{"formula": "ordered KCuSe0.75S0.25", "sg": "Imm2", "xc": "vdW-DF-cx", "remark": "doubtful: it includes the strain energy of another functional's geometry", "energy of mixing from KCuSe and KCuS in the P63/mmc structure [meV/atom]": 4.392}